DFT results

formula, space group, case, theory, remark, result
(111)-oriented TiN with O on every N site of the next growth layer and H attached to one of every three such O atoms, -, "Si atom (in C6H19N2Si, which has no bond to the surface; bonded to 2 N and 2 C) of reacted SiMe2(NMe2)2 (turned into C6H19N2Si (with H from the slab, with no bond to the surface)), coverage 1.08 per nm²", r2SCAN ΔSCF on r2SCAN+rVV10 geometries, "its lab check passed, but had no case like this; an idealized termination; other products may be lower; the hole is probably overscreened in this small cell; a charge-transfer final state, so the main line may lie higher", "core-level Si 2p3/2 binding energy (from the Fermi level, calibrated to one measured line) 103.38 eV"
the reactant complex of the gas-phase oxidative addition PtCl2(CO) + N2H4 → Pt(NH2)2Cl2(CO), -, singlet, PBE0-D3(BJ)//ωB97X-D3(BJ), not checked against measurements, enthalpy at 298 K relative to the separated reactants -211.8 kJ/mol
amorphous SiO2 with 4.1 OH/nm², -, "tetrakis(dimethylamido)hafnium adsorbed on a full inhibitor layer of pivalic acid (bound by tBuCOOH + OH* → C5H9O2* + H2O; 2.8 per nm²), 1.45 nm² cell", transition-state theory on ωB97M-V//r2SCAN+rVV10, not checked against measurements; one patch of a glass that a learned potential made; the slab has a lower form; with estimated vibrations, log10 of the rate constant of molecular desorption in s⁻¹ (150 °C) 10.4; log10 of the rate constant of molecular desorption in s⁻¹ (250 °C) 12.1
BN, "F-43m, cubic", Si substituting for N (Si_N), r2SCAN, this charge state isn't settled, "distance from the Si atom to its nearest neighbour, B (charge +3) 1.80 Å; displacement of the Si atom from the lattice site (charge +3) 0.09 Å; distance from the Si atom to its nearest neighbour, B (charge +2) 1.87 Å; displacement of the Si atom from the lattice site (charge +2) 0.00 Å; distance from the Si atom to its nearest neighbour, B (charge +1) 1.80 Å; displacement of the Si atom from the lattice site (charge +1) 0.03 Å"
ordered Ga0.125Al0.875N, "Cm, monoclinic", "Mo interstitial (Mo_i), an ordered alloy", HSE06, the guest may have taken a host atom's site, "distance from the Mo atom to its nearest neighbour, N (charge +5) 1.89 Å"
dissociation of gaseous ZrF into Zr and F atoms, -, -, r2SCAN-D4//ωB97X-D3(BJ), not checked against measurements; a ground state's spin is unsure; an atom's spin-orbit lowering may be too small, bond dissociation energy at 0 K 6.49 eV
Si–Si bond scission in Si(SiH3)2(OH)-SiH3 (Si cluster model) by aqueous F⁻ in the presence of NH4⁺, -, "3 further explicit waters, etchant at 1 mol/L, its parts already together, associative path", LC-ωPBE-D3(BJ)/SMD//B3LYP-D4, "this method missed its lab check; in ωB97M-V/SMD it lies below a neighboring minimum, so is no barrier from that side", "Gibbs energy of the second transition state relative to the separated reactants (Si-Si breaks, 25 °C) 84.2 kJ/mol; Gibbs energy of the third transition state relative to the separated reactants (H transfer, 25 °C) 81.9 kJ/mol"
Mo2N, I41/amd, Ru migration by the interstitial mechanism, PBEsol on r2SCAN geometries, "not checked against measurements; the host's order may not be its lowest; the perfect host can distort, which makes this less sure; a lower, rearranged form of the interstitial may be missing; a lower, disordered structure isn't counted", migration barrier (in all three dimensions) 1.42 eV; solution energy at the highest saddle (against bulk Ru) 6.59 eV
gas-phase reaction TiCp2Cl2 → TiCpCl2 + Cp, -, -, a collision-limit estimate on ωB97M-V//PBE0-D3(BJ), "not checked against measurements; unsure, as CCSD(T) disagrees", log10 of an upper bound on the high-pressure rate constant in s⁻¹ (200 °C) -1.9; log10 of an upper bound on the high-pressure rate constant in s⁻¹ (300 °C) 2.1; log10 of an upper bound on the high-pressure rate constant in s⁻¹ (400 °C) 4.9
bare Mo(110) slab, -, "reaction EtSH → SEt* + H* (by S-H scission; EtSH = ethanethiol), 1.12 nm² cell", r2SCAN+rVV10, -, S-H distance at the transition state (a bond that the reaction breaks) 1.41 Å; lower bound on the transition state's imaginary frequency 71 cm-1
a-InGaZnO4 at a low density of 5.53 g/cm³, -, "In atom (with a share of the trapped electrons; neighbours O at 2.20, 2.24, 2.26 and 2.34 Å; nearest metal Zn at 2.70 Å; 3.88 Å from the defect) at interstitial H (charge -1; as a hydroxyl; nearest metals In at 2.5 Å, In at 2.7 Å, Ga at 2.9 Å, In at 3.0 Å and Ga at 3.0 Å)", LAK ΔSCF on r2SCAN geometries, "not checked against measurements; a learned potential made the glass; it may ionize in a larger cell; metals trap two of the electrons, and in HSE06 such forms are almost never as stable as charge +1; without the cell's charged background, about 0.2 eV higher per unit of positive charge", core-level In 3d binding-energy shift (relative to its element's mean in the defect-free film) -0.59 eV
molybdenite (MoS2), "P63/mmc, hexagonal", Ti substituting for Mo (Ti_Mo), r2SCAN+rVV10 with HSE06 band edges, this method missed its lab check on levels, zero phonon line (hole capture at charge -2) 0.88 eV; relaxation energy (hole capture at charge -2) 0.01 eV; emission width at 300 K (hole capture at charge -2) 0.06 eV
an isolated pair of neutral V and Zn atoms, -, "lowest electronic state found, relative to the separate atoms", scalar-relativistic MP2, not checked against measurements, interaction energy (0.6 Å apart) 614.8 eV; interaction energy (0.7 Å apart) 351.8 eV; interaction energy (0.8 Å apart) 214.7 eV; interaction energy (0.9 Å apart) 135.3 eV; interaction energy (1 Å apart) 86.23 eV; interaction energy (1.1 Å apart) 55.06 eV
interstitial H near the Si(110)/SiO2 interface, -, "5.2 Å into the amorphous SiO2 from interface 2, bonded to 1 O at charge +1, bonded to 1 Si at charge -1", TASK, one site in one model; one charge is only metastable; a lower state of another sort isn't counted; the same calculation in HSE06 missed its lab check, transition level above valence band of Si (+1/0) 1.27 eV
H-covered Si(001)-2×1, -, "reaction GeCl2(g) + H* → GeHCl2* (insertion in a surface bond) at a surface Si atom, 2.36 nm² cell", HSE06-D3(BJ)//r2SCAN+rVV10 with a ωB97M-V cluster correction, not checked against measurements, activation barrier (from the adsorbed state) 1.31 eV; transition-state energy (relative to the separated reactants) 0.71 eV; reverse barrier 1.66 eV; overall barrier (largest rise from any state to a later one) 1.31 eV
β-Si3N4(0001) with surface group densities of 6.0 nm⁻² for NH2 and 6.0 nm⁻² for NH, -, "etch step (*N)2GeF2 + H2O(g) → (*N)GeF2(OH) + *NH (H2O breaking the Ge-N back bond; once the site has reacted with 1 HF; Ge in place of the reacting Si atom; the site also has a dative bond to *NH2), 1.50 nm² cell", r2SCAN+rVV10, -, "change in the cell's outward dipole (with the products adsorbed, from the surface before the step) -0.27 e Å"